DFT results

CH3CH2OH* → CH2CH2OH* + H* on Ru(0001) precovered with 2.0 CH2CHCHCH2/nm², 1.02 nm² of surface per periodic cell
functional: rev-vdW-DF2
remark: this method missed its lab check on clean surfaces' barriers; it binds differently on the clean surface
transition-state energy relative to that on the clean surface, both referenced to the gas phase: 0.41 eV